crystal, case, functional, remark, result
"hydroxylated monoclinic HfO2(001), with 7.6 bridging OH per nm²", "reaction O-H* + TaCl5 → O-TaCl4* + HCl (first ligand exchange), 1.06 nm² cell", transition-state theory on HSE06-D3(BJ)//r2SCAN+rVV10, r2SCAN+rVV10 missed its lab check on barriers; a lower path may exist, common logarithm of the rate constant in s⁻¹ for the adsorbed reactant to cross the barrier at 100 °C 4.2; common logarithm of the rate constant in s⁻¹ for the adsorbed reactant to cross the barrier at 200 °C 6.0; common logarithm of the rate constant in s⁻¹ for the adsorbed reactant to cross the barrier at 300 °C 7.2; common logarithm of the rate constant in s⁻¹ for the adsorbed reactant to cross the barrier at 400 °C 8.0
amorphous SiO₂ with a surface OH density of 4.1 nm⁻², "F atom (bonded to Si of the surface) of reacted F2 (split into F (on Si) and FHO (with OH from the slab, with no bond to the surface)), adsorbed at a surface density of 0.69 × 10¹⁴ per cm²", r2SCAN ΔSCF on r2SCAN+rVV10 geometries, "not checked against measurements; one small patch, and a learned potential made the glass; the surface is metastable, as it has a lower form; other products may be lower", F 1s binding energy shift relative to F bonded to F in gas-phase F₂ -4.31 eV; initial-state (IS) contribution to the F 1s core-electron binding energy (CEBE) shift from F bound to another F atom in gaseous F₂ -2.90 eV; F 1s final-state shift with respect to F bound to F in gas-phase F₂ -1.41 eV